Computed values

formula	space group	method	remark	E_form [eV/atom]	experiment
orthorhombic PdPtAu2Cu2In2	#21	WC	doubtful: it includes the strain energy of another functional's geometry	-0.21	-
orthorhombic Hf3NbN4	#25	HSE06	doubtful: it includes the strain energy of another functional's geometry	-1.31	-
orthorhombic strontium metasilicate	#19	LDA	doubtful: it includes the strain energy of another functional's geometry	-3.33	SrSiO3 (C2/c): formation enthalpy -371.2 kcal/mol (single crystal, 298 K)
tetragonal MgCo2Al3	#123	LDA	-	-0.42	-
trigonal ordered In0.25Al0.75Sb	#156	HSE06	-	-0.26	-
orthorhombic ScInAuAl	#47	revTPSS	doubtful: it includes the strain energy of another functional's geometry	-0.50	-
tetragonal ordered Hf0.5Zr0.5TaGe	#107	mBEEF	-	-0.65	-
monoclinic PtCd3	#12	MACE-MPA-0 (machine-learned potential)	-	-0.16	-
tetragonal ordered Sn0.75Ge0.25O2	#115	r2SCAN	-	-1.74	-
tetragonal TiAuAl2	#123	r2SCAN	-	-0.55	-
MgCdZn2TeS3	Cm	r2SCAN	-	-0.96	-
tetragonal Fe8B3C	#89	OFR2	-	-0.15	-
RbKAg2Se2	P4mm	PBEsol	-	-0.63	-
Cs2AgTlCl4F2	I4/mmm	GAM	-	-1.57	-
cubic IrRuCuAl	#216	PBEsol	-	-0.21	-
stannite Cu2HgSiTe4	#121	r2SCAN	-	-0.15	-
orthorhombic Ti4CN3	#47	r2SCAN+SOC	-	-1.75	-
tetragonal HfZrTaCu	#139	rev-vdW-DF2	doubtful: it includes the strain energy of another functional's geometry	0.05	-
monoclinic Ba2Sr4Se3Te3	#12	PBEsol	-	-1.89	-
monoclinic BaLaBS4	#12	r2SCAN	-	-1.86	-
orthorhombic Ba4SeSH4	#65	LDA	-	-1.19	-
tetragonal NaGa4	#139	vdW-DF	-	-0.16	-
monoclinic ordered In0.5Ga0.5Se	#11	PET-OMAD-S (machine-learned potential)	-	-0.39	-
hexagonal BiSF	#186	PET-MAD-S 1.6 (machine-learned potential)	-	-1.37	-